crystal & space group & system & functional & remark & result \\
\hline
Ba2Rh & P-3m1 & - & r2SCAN & - & density of states N(E) averaged over approximately EF ± 0.4 eV 0.602 states/eV per atom \\
WMoCu₂Al₈ & P312 & - & TM & - & density of states N(E) averaged over approximately EF ± 0.4 eV 0.577 states/eV per atom \\
B2 cobalt aluminide & - & Zn_Al defect, 1-in-16 replacement & HISS & - & density of states N(E) averaged over approximately EF ± 0.4 eV 0.113 states/eV per atom \\
Cu₆ZnGa & P6̄m2 & Au_Cu defect (site 1 of 2), 1-in-18 replacement & r2SCAN & - & density of states N(E) averaged over approximately EF ± 0.4 eV 0.280 states/eV per atom \\
Rh₂PtAl & I4̄m2 & Pb_Al defect, 1-in-8 replacement & HSE03 & - & density of states N(E) averaged over approximately EF ± 0.4 eV 0.809 states/eV per atom \\
Ta₂CrFe₂Ru & C2/m & - & mBEEF & doubtful & density of states N(E) averaged over approximately EF ± 0.4 eV 0.997 states/eV per atom; spin polarization around the Fermi energy -14.69 %; maximum atom-resolved spin moment 1.819 μB \\
Sc4RuAg & P4/mmm & neutral Sc vacancy (next to 4 Ag and 9 Sc), 24-atom cell & r²SCAN+SOC & - & density of states N(E) averaged over approximately EF ± 0.4 eV 0.888 states/eV per atom \\
BaNb₄O₆ & P4/mmm & Pb_Nb defect (5-fold site), 1-in-16 replacement & HSE06 & - & density of states N(E) averaged over approximately EF ± 0.4 eV 0.145 states/eV per atom \\